According to r2SCAN meta-GGA, Zn2SnO4 (P4122) with Ge on 6.25% of the Sn sites (7.7×10²⁰ cm⁻³) (periodic array of neutral dopants, at the undoped r2SCAN lattice, no spin-orbit coupling) (remark: not checked against measurements) has a computed forbidden energy gap of the dopant-free host of 2.006 eV and a computed eigenvalue gap between occupied and empty bands of the doped system on the k-mesh used of 1.978 eV.
According to r2SCAN on r2SCAN+rVV10 geometries, a C atom (in C9H24N3Zr; bonded to 2 H, N and C; C-N 1.47 Å, C-C 1.52 Å) of the adsorbed product of the step Zr(NEtMe)4 → Zr(NEtMe)3* + NEtMe* on bare TiN(100) (coverage 0.86 per nm²) (remark: the product may have lower forms; the hole is probably overscreened in this small cell) has a final-state partial charge on C from Bader analysis, including the charge of the core hole of -0.75 e and a core-hole-induced increase in the adsorbate's Bader electron count (overestimates CT) of 0.69.